Calculated properties

Formula & Space group & Case & Theory & Remark & Result \\
\hline
bare Ru(0001) & - & Cl atom (in Cl3Si; bonded to Si) of reacted SiCl4 (split into Cl3Si (on Ru) and Cl (on Ru)), coverage 0.99 per nm² & RPBE ΔSCF on r2SCAN+rVV10 geometries & its lab check passed, but had no case like this; other products may be lower & Cl 2p3/2 BE (vs. E$_F$, one-point calibration to experiment) 199.08 eV \\
bare Cu(111) surface & - & reaction Hf(NMe2)4 → Hf(NMe2)3* + NMe2* (Hf(NMe2)4 = tetrakis(dimethylamido)hafnium) at a full inhibitor layer of HCOOH (bound by HCOOH → CHO2* + ½ H2; 6.7 per nm²), 1.48 nm² supercell, gas pressure 10 Pa & transition-state theory on rev-vdW-DF2//r2SCAN+rVV10 & not checked against measurements; a lower path may exist; the inhibitors move aside, over an unknown barrier; with estimated vibrations & log10 of the rate constant from the adsorbed state in s⁻¹ at 250 °C 5.4 \\
reaction Ir(C2H4)2(acac)* + O* → Ir(C2H4)2* + CH3C(O)2CHC(CH3)O* on Ir(211) & - & acac: acetylacetonate & rev-vdW-DF2 & this method puts whole depositions too far uphill & reaction energy with each species adsorbed separately -1.04 eV \\
ligand substitution in aqueous medium ([Ti(OH)$_4$(H$_2$O)$_2$] + C$_6$H$_6$O$_3$ ⇄ [Ti(C$_6$H$_5$O$_3$)(OH)$_3$(H$_2$O)] + 2 H$_2$O) & - & ligand, in any protonation state: maltolate & r2SCAN-D4/SMD//B3LYP-D4 with no outer waters & not checked against measurements, and ωB97M-V/SMD's mean absolute error on binding constants is 8.1 log units & log_10 K (25 °C) 10.5 \\
tungsten monocarbide (WC) & P-6m2, no. 187 & Si in solid solution, Δμ$_i$ ≤ 0 and vacancy E$_f$ ≥ 0 as the only bounds on the rich limits, no limits from other compounds & r2SCAN & this method missed its lab check & Q (V_W mechanism, equilibrium, W-rich, from the most stable site) 10.28 eV; Q (V_C mechanism, equilibrium, W-rich, from the most stable site) 5.65 eV; Q (V_W mechanism, equilibrium, C-rich, from the most stable site) 8.89 eV; Q (V_C mechanism, equilibrium, C-rich, from the most stable site) 6.11 eV \\
gas-phase oxidative addition Rh(C2H4)2(acac) + HCl → RhH(C2H4)2(acac)Cl & - & acac: acetylacetonate & PW6B95-D3(BJ)//ωB97X-D3(BJ) & the same calculation in ωB97M-V missed its lab check on transition metals' reaction enthalpies & Δ$_r$H(298 K) 1.1 kJ mol⁻¹ \\
the aqueous cleavage of the Si-O bond of SiF3-OSi(OH)3 (a cluster model of SiO2) by OH⁻ & - & 3 further explicit waters, etchant at 1 mol/L, associative path & ωB97M-V/SMD//B3LYP-D4 & this method missed its lab check & ΔE‡_elec(gas) contribution to ΔG‡ (25 °C) 144.7 kJ mol⁻¹; continuum solvation contribution to ΔG‡ at 25 °C -74.0 kJ mol⁻¹; ΔZPE term of the free-energy barrier ΔG‡ at 25 °C -10.0 kJ mol⁻¹; thermal enthalpy contribution to the Gibbs free energy of activation at 25 °C -7.0 kJ mol⁻¹; entropy term (-TΔS) of the free energy barrier at 25 °C 16.2 kJ mol⁻¹ \\
bare Ru(0001) versus amorphous TiO2 with 4.1 OH per nm² & - & initial uptake of tetrakis(dimethylamido)titanium after the inhibitor (dimethylamino)trimethylsilane (100 Pa; a layer with a one-molecule gap in each cell wherever it stays), precursor at 10 Pa & transition-state theory on rev-vdW-DF2//r2SCAN+rVV10 (no better than guessing on published processes) & this method missed its lab check on sticking probabilities; first steps on ideal surfaces, not a film's selectivity; one patch of a glass that a learned potential made; this approach missed its lab check on selectivity; uptake on Ru(0001) may be too high; uptake on TiO2 may be too high & log10 of the relative uptake rate on Ru(0001) versus TiO$_2$ at 150 °C 0.2; log10 of the relative uptake rate on Ru(0001) versus TiO$_2$ at 250 °C 1.5; log10 of the relative uptake rate on Ru(0001) versus TiO$_2$ at 350 °C 2.6 \\